DFT results

We ran r2SCAN + Landauer transport on Mn substituting for Si at the Σ3 (112)[1-10] symmetric tilt grain boundary of fluorite CoSi2 (0.96 solute atoms per nm²) (remark: this method missed its lab check on pure metals' clean boundaries; what a magnetic solute adds depends strongly on the functional; may not be converged) and found that its specific resistance of one spin channel alone (spin up) is 3.43 fΩ m² and its specific resistance of one spin channel alone (spin down) is 3.78 fΩ m². We ran PBEsol + Landauer transport on CsCl-structured RuAl(110) on both sides of 12.7 N atoms per square nanometre (listed from the bottom up, close-packed rows parallel) (remark: the same calculation in r2SCAN missed its lab check on sharp joins of pure metals; an idealized interface; its magnetic state is unsure; a lower structure may exist) and found that its specific resistance of one spin channel alone (spin up) is 5.74 fΩ m² and its specific resistance of one spin channel alone (spin down) is 5.74 fΩ m².